Computed values

Crystal, Space group, Case, Theory, Remark, E_surf [J/m2]
W4Tc (11-20) surface, R-3m, -, r2SCAN, -, 3.32
CdZn2TeSe2 (33-1) surface, Cc, -, r2SCAN+rVV10, -, 0.46
Ba3CrS5 (0001) surface, P6_3/mcm, -, r2SCAN, perhaps lowered by a distortion, 0.51
Nb2V10Au3Hg, Pmmm, (101) surface, PBEsol, -, 2.32
Ag2HgZnF4 (213) surface, I-42m, -, r2SCAN, perhaps lowered by a distortion, 0.09
KNbSe2 (0001) surface, P6_3/mmc, -, r2SCAN, -, 0.50
SrI2-type CaCl2 (111) surface, -, -, r2SCAN, -, 0.31
TlSbS2, R-3m, (10-11) surface, r2SCAN+rVV10, -, 0.37
TmFePd6 (113) surface, P4/mmm, -, r2SCAN, -, 1.69
Nb2V4O9 (1-11) surface, P1, -, r2SCAN, -, 1.38
KGa2SbSe2, P-4m2, (001) surface, r2SCAN+rVV10, may be polar, 0.86
CuAu-ordered Ga2SbAs (100) surface, -, -, r2SCAN+rVV10, -, 0.72
Cs3AgI2 (10-12) surface, P-3m1, -, r2SCAN, -, 0.14
Ca2MgMn2O2N2 (107) surface, I4/mmm, -, r2SCAN, perhaps lowered by a distortion, 0.95
NbNiSi (110) surface, Cmcm, -, r2SCAN, -, 2.61
Ti4CrMnInAl, Pmm2, (101) surface, r2SCAN, -, 2.09